DFT results

crystal	space group	system	method	remark	result
TlAu3Rb2	Pmma	r2SCAN-optimized geometry with lattice parameters a < b < c	LAK	-	mean Fermi velocity vF 6.77 ×10⁵ m/s
short-circuited W(110)/Pca2_1-Hf0.5Zr0.5O2(001)/W(110) heterostructure	-	8 cation planes thick, ordered alloy, bcc W strained to fit the film, abrupt single-domain model, polarization counted from cubic fluorite, with 1/6 O removed for each outermost cation at its top interface, polarized toward the top interface	PBEsol on r2SCAN+rVV10 geometries	the same calculation in HSE06 missed its lab check	electron Schottky barrier height with polarization pointing away from the interface 1.36 eV; electron barrier Φe at the interface with positive bound polarization charge 1.48 eV; hole injection barrier at the electrode from which the polarization points away 2.69 eV; depth of the valence-band maximum below the electrode Fermi level (P toward the interface) 2.57 eV
monoclinic ZrO2	P2_1/c	gold hopping between interstitial positions, path: the lowest for long-range travel within one plane, charge +3	GGA-PBEsol	not checked against measurements	activation energy for migration 3.74 eV
AlRh	Pm-3m	randomly placed Rh vacancies, concentration 24% on the rhodium sublattice, 11.8 per 100 sites overall	LDA on PBEsol geometries	-	DOS at EF 0.28 states/(eV atom)